Simulation summary

Within HSE06 ΔSCF on r²SCAN geometries, a Ga atom (neighbours O at 1.80, 1.82 and 1.86 Å; H at 1.68 Å; nearest metal Zn at 2.88 Å; 1.68 Å from the defect) at an O vacancy holding one H (charge +1; as H on metal; the missing O was bonded to 1 In, 1 Ga and 2 Zn; nearest metals Zn at 1.9 Å, Ga at 1.9 Å, In at 2.2 Å, Zn at 2.4 Å and In at 3.4 Å) in amorphous mixed oxide of indium, gallium and zinc in the atomic proportions 1:1:2 (remark: not checked against measurements; a learned potential made the glass; without the cell's charged background, about 0.2 eV higher per unit of positive charge) is found to have a core-level Ga 2p binding-energy shift (relative to its element's mean in the defect-free film) of 0.02 eV.

Within HISS, F on C's site next to a vacancy of Si in 4H-SiC [P63mc] (on the hexagonal site of Si and the quasi-cubic site of C, net spin 2 μB at charge +1 and 1 μB at charge 0, in a metastable form at charge 0) is found to have a mass-weighted displacement ΔQ between the charge states (+1/0) of 0.89 amu^½ Å and a largest displacement of an atom between the charge states (+1/0) of 0.07 Å.

single W atom on free-standing monolayer 1H-MoSe2 with a single Mo vacancy was studied in r²SCAN+rVV10 (remark: this method missed its lab check), where its binding energy (at its deepest site, against the free atom, positive if bound) equals 14.09 eV, its energy relative to bulk W (at its deepest site) equals -5.73 eV and its energy relative to an adatom on the pristine sheet (at its deepest site) equals -12.50 eV.

Within ωB97M-V//r²SCAN+rVV10, the reaction Hf(MeCp)2Me2 → Hf(MeCp)2Me* + Me* (opening one of the surface's Si-Si bonds; Hf(MeCp)2Me2 = dimethylbis(methylcyclopentadienyl)hafnium) on H-terminated Si(100)-(2×1), one H per surface dimer atom (1.18 nm² supercell) (remark: not checked against measurements; a structure isn't fully relaxed) is found to have a reaction energy (from the separated reactants to the adsorbed products) of -0.59 eV.

Within B2GP-PLYP-D3(BJ)//ωB97X-D3(BJ), the gas-phase ion-pair formation e⁻ + SbMe2 → SbMe⁺ + CH3⁻ + e⁻ (remark: not checked against measurements) is found to have a thermochemical threshold energy at 0 K of 10.16 eV.

amorphous HfO2 after F-for-OH substitution at 0.8 nm⁻², from an initial OH coverage of 6.7 nm⁻² (1.20 nm² surface cell) was studied in r²SCAN+rVV10 (remark: from a provisional projection; one patch of a glass that a learned potential made), where its mean F-Hf ICOHP (added F bonded to 1 Hf) equals -6.21 eV and its mean F-Hf bond order ICOBI (added F bonded to 1 Hf) equals 0.69.

An inhibitor layer of butanal (bound by butanal + H* → C4H9O*) on hydroxylated m-ZrO2(-111) with 4.5 bridging OH/nm² (1.33 nm² supercell) was studied in r²SCAN+rVV10 (remark: this method missed its lab check on layers' densities and losses), where its saturation coverage (until sites run out or further molecules gain over 0.5 eV less than the first) equals 3.0 molecules per nm².

An O atom (bonded to 1 In and 2 Ga; 2.79 Å from the defect) at an O vacancy holding one H (charge -1; as H on metal; the missing O was bonded to 2 Ga and 1 Zn; nearest metals Ga at 1.8 Å, Zn at 2.0 Å, Ga at 2.8 Å, Zn at 3.1 Å and Zn at 3.6 Å) in amorphous InGaZnO4 of low density (5.24 g/cm³) was studied in r2SCAN (remark: not checked against measurements; a learned potential made the glass; it may ionize in a larger cell; metals trap two of the electrons, and in HSE06 such forms are almost never as stable as charge +1; without the cell's charged background, about 0.2 eV higher per unit of positive charge; with the core hole its sign may differ), where its initial-state O 1s binding-energy shift (relative to its element's mean in the defect-free film) equals 0.03 eV and its initial-state O 1s binding-energy shift (relative to the same atom without the defect) equals 0.05 eV.

Within ωB97M-V/C-PCM//B3LYP-D4, aqueous silicon–hydrogen bond oxidation in the SiH(GeH3)F–H cluster model of SiGe with HO2⁻ as the oxidizing agent (3 more waters included explicitly, 1 mol dm⁻³ etchant, oxidation proceeds stepwise) (remark: this method missed its lab check) is found to have a Gibbs energy of the reactant complex relative to the separated reactants (25 °C) of 28.1 kJ/mol, a Gibbs energy of the intermediate relative to the separated reactants (adduct, 25 °C) of -46.4 kJ/mol and a Gibbs energy of the product complex relative to the separated reactants (25 °C) of -463.1 kJ/mol.

The etch step (*N)2(*NH)Si(NH2) + HF(g) → (*N)2SiF(NH2)···*NH2 (HF adding across the Si-N back bond (to *NH), with a neighbouring group of the surface as the proton's relay) on a-Si3N4 surface at coverages of 4.3 nm⁻² for NH2 and 4.3 nm⁻² for NH (at the Si that starts bonded to N at 1.71, N at 1.71, N at 1.81 and N at 1.85 Å, 1.16 nm² cell) was studied in RPBE//r²SCAN+rVV10 (remark: not checked against measurements; one patch of a glass that a learned potential made; one site of one small amorphous model; the surface is metastable, as it has a lower form), where its adsorption energy before reaction (negative if bound) equals -0.52 eV.

Within binary-encounter-Bethe (BEB) theory on Hartree-Fock orbitals with an ωB97M-V threshold, gaseous Mo(C6H6)(CO)2 (name: (benzene)dicarbonylmolybdenum) (remark: not checked against measurements; Hartree-Fock's electronic state may differ from DFT's) is found to have a total electron-impact ionization cross section at 50 eV of 22.3 Å², a total electron-impact ionization cross section at 70 eV of 23.7 Å², a total electron-impact ionization cross section at 100 eV of 23.3 Å², a total electron-impact ionization cross section at 200 eV of 18.8 Å², a total electron-impact ionization cross section at 500 eV of 11.2 Å² and a total electron-impact ionization cross section at 1000 eV of 6.86 Å².

Ga-doped Si3Ge (P-4m2, 3.12% of Ge sites substituted, 3.8×10²⁰ cm⁻³) (ordered alloy supercell, periodic charge-neutral doping, pristine r2SCAN lattice constants, SOC not included) was studied in LAK on r²SCAN geometries (remark: not checked against measurements), where its energy of the conduction valley at 0.33 of the way from Γ to Z relative to the band edge (undoped host) equals 0.156 eV and its change on doping in the energy of the conduction valley at 0.33 of the way from Γ to Z relative to the band edge equals -0.006 eV.

A surface Ir atom (bonded to 9 Ir, and to C and Co of the adsorbate; 0.2 Å above the adsorbate-free surface's top heavy atom; one of 2 alike) beside the adsorbed product of the step CoCp(CO)2 → Co(C5H5)(CO)* + CO* on pristine Ir(111) (adsorbed at a surface density of 0.98 × 10¹⁴ per cm²) was studied in r²SCAN+rVV10 (remark: the product may have lower forms), where its shortest bond length Ir-Ir equals 2.68 Å, its longest bond length Ir-Ir equals 2.83 Å, its bond length Ir-C (to the adsorbate) equals 2.09 Å and its bond length Ir-Co (to the adsorbate) equals 2.68 Å.

Within PBEsol ΔSCF on HSE06 geometries, a Si atom (bonded to 4 C at 1.84 to 1.87 Å; bonded to the added C; 3.5 Å into the 4H-SiC from the interface at the C face (000-1) of 4H-SiC) at interstitial C (charge +2; 5.3 Å into the 4H-SiC from the interface at the C face (000-1) of 4H-SiC) in a stack of SiO2 on the basal planes of 4H-SiC (remark: atoms' shifts narrowly missed their lab check; one small model of the interface; the frozen core made Si's shifts 12% too large in test molecules) is found to have a core-level Si 2p binding-energy shift (relative to the mean line inside the 4H-SiC without the defect) of 1.03 eV, an initial-state part of the Si 2p shift (relative to the mean line inside the 4H-SiC without the defect) of 1.09 eV and a final-state (screening) part of the Si 2p shift (relative to the mean line inside the 4H-SiC without the defect) of -0.06 eV.

Within CCSD(T)//ωB97X-D3(BJ), the gas-phase ion-pair formation e⁻ + SiOI → SiO⁺ + I⁻ + e⁻ (remark: not checked against measurements) is found to have a thermochemical threshold energy at 0 K of 9.04 eV.

Substitutional Ta (TaGe) in diamond-cubic germanium (total magnetization (μB): 1 for q = 0, 2 for q = -1) was studied in HSE06 (remark: such barriers missed their lab check, and real ones can be far lower), where its classical capture barrier from the configuration-coordinate curves (electron capture at charge 0) equals 1.48 eV, its Marcus capture barrier (electron capture at charge 0) equals 1.45 eV and its Marcus capture barrier (hole capture at charge -1) equals 0.72 eV.

Within r²SCAN+rVV10, one H2 molecule in Si30B8O72 glass (a borosilicate with cation ratio B:Si = 4:15) (diffusion bottleneck of a single cell, in an Si7B3O10 ring, centered 2.49 Å from the closest atom of the guest-free glass, closest contact d(H–O) = 2.40 Å) (remark: the glass is a bond-switching model; one of the path's saddles is unconfirmed, so the barrier may be too low) is found to have a length of the hop over the barrier of 4.9 Å, a largest net move of an atom of the glass in the hop over the barrier of 0.0 Å, a barrier of that single hop from its shallower side (at coarser settings) of 0.18 eV and a barrier of that single hop from its deeper side (at coarser settings) of 0.21 eV.

CH3CH2CH3* → CH3CH2CH2* + H* on Al/Sc-terminated Al3Sc(111) was studied in RPBE//rev-vdW-DF2, where its energy of the transition state relative to the gas-phase reactant equals 1.77 eV.

Within harmonic transition-state theory on r²SCAN+rVV10//rev-vdW-DF2, the reaction Al(CH3CH(CH2)CH3)2(N(CH3)2)* → Al(CH3CH(CH2)CH3)2* + N(CH3)2* on Al-terminated Al3Ti(110) (remark: the same calculation in rev-vdW-DF2 missed its lab check on barriers) is found to have a log10 of the forward rate constant in s⁻¹ (200 °C) of 4.5, a log10 of the forward rate constant in s⁻¹ (300 °C) of 6.1, a log10 of the forward rate constant in s⁻¹ (400 °C) of 7.2, a log10 of the backward rate constant in s⁻¹ (300 °C, per site at unit coverages) of 4.6 and a log10 of the reaction probability per collision from the gas (300 °C) of 0.0.

a free-standing (112) film of 6 cation layers cut from anatase (I41/amd) TiO2 (with 1 × (O replaced by NH) on each face per 29 Å² cell) was studied in r²SCAN+rVV10 (remark: not checked against measurements), where its effective coordination number in cation layer 1 (counted from the surface, mean of both faces) equals 4.2, its effective coordination number in cation layer 2 (counted from the surface, mean of both faces) equals 5.9 and its effective coordination number in cation layer 3 (counted from the surface, mean of both faces) equals 6.0.

A W interstitial (W_i) in ferroelectric lithium tantalate [R3c] was studied in DD-RSH-CAM (remark: a lower state may be missing; an unsure finite-size correction; the guest may have taken a host atom's site; this method missed its lab check on levels), where its zero phonon line (hole capture at charge +5) equals 3.75 eV, its relaxation energy (hole capture at charge +5) equals 1.39 eV, its mean phonon energy (hole capture at charge +5) equals 78 meV, its lower bound on the Huang Rhys factor (hole capture at charge +5) equals 17.7, its classical barrier to nonradiative capture (hole capture at charge +5) equals 1.01 eV and its emission peak if radiative (hole capture at charge +5) equals 2.36 eV.

A titanium–oxygen divacancy (VTi–VO) in tetragonal STO (charge -2, on the O site with 2 Ti at 1.96 Å and 4 Sr at 2.67 to 2.85 Å, atom: O with 1 Ti at 1.78 Å and 4 Sr at 2.57 to 2.74 Å, 2.1 Å from the defect) was studied in r2SCAN, where its Bader charge of O (ground state) equals -1.22 e and its change in the Bader charge of O (from the perfect crystal) equals 0.09 e.

an O vacancy near the interface of amorphous ZrO2 on amorphous Al2O3 (0.9 Å into the amorphous Al2O3 from interface 1, at a site bonded to 2 Al + 1 Zr) was studied in HSE06 (remark: one site in one model; shallow levels aren't counted; includes a wider rearrangement of the stack; a lower structure may be missing), where its stable charge with the Fermi level at the VBM of amorphous ZrO2 equals 2 e and its stable charge with the Fermi level at the CBM of amorphous ZrO2 equals 0.00 e.

The reaction N-H* + Ru(chd)(CO)3 → N-Ru(CO)3(chd·H)* (with further changes of bonds; Ru(chd)(CO)3 = tricarbonyl(1,3-cyclohexadiene)ruthenium) on AlN(0001), with NH2 on three in four of the top Al atoms and NH3 on the rest (1.00 nm² cell) was studied in r²SCAN+rVV10 (remark: this method missed its lab check on barriers; the polar slab has an unscreened field), where its activation barrier (from the adsorbed state) equals 2.62 eV and its transition-state energy (relative to the separated reactants) equals 1.99 eV.